Computed values

One impact of a neutral 25 eV F atom on Si(100)-(2×1), with one F on each dimer atom (incident along the normal, aimed at a point 0.1 Å from the highest Si atom, on a line that passes 0.59 Å from F 1.5 Å above the top and 0.10 Å from Si at the top, slab at 0 K) was studied in r2SCAN (remark: not checked against measurements; one trajectory, not a mean), where its post-impact energy change, relaxed slab holding the F plus departed species at rest, referenced to the pristine slab plus free projectile equals -3.81 eV.

Within RPBE on r2SCAN geometries, one impact of a neutral 35 eV Ar atom on bare amorphous Al2O3 (incident along the normal, on a line that passes 0.79 Å from O 0.6 Å below the top and 0.88 Å from Al 1.2 Å below the top, slab at 0 K) (remark: not checked against measurements; one trajectory, not a mean; a learned potential made the glass) is found to have a residual energy change ΔE (relaxed slab and departed species at rest minus unperturbed slab and free projectile) of 2.04 eV.

One impact of a neutral 25 eV O atom on reconstructed bare β-Si3N4(0001) (at normal incidence, aim 0.1 Å from the highest Si, passing 0.10 Å from Si 0.6 Å beneath the top and 1.66 Å from N at the top, slab at T = 0 K) was studied in r2SCAN+rVV10 on r2SCAN geometries (remark: not checked against measurements; one trajectory, not a mean), where its residual energy change ΔE (relaxed slab and departed species at rest minus unperturbed slab and free projectile) equals 3.57 eV.

One impact of a neutral 50 eV Ar atom on rearranged form of amorphous SiO2 with F (incident along the normal, on a line that passes 0.81 Å from F at the top and 1.47 Å from Si 1.3 Å below the top, slab at 0 K) was studied in PBEsol on r2SCAN geometries (remark: not checked against measurements; a longer run might end differently; one trajectory, not a mean; a learned potential made the glass), where its post-impact energy change, relaxed slab holding the Ar plus departed species at rest, referenced to the pristine slab plus free projectile equals 2.96 eV.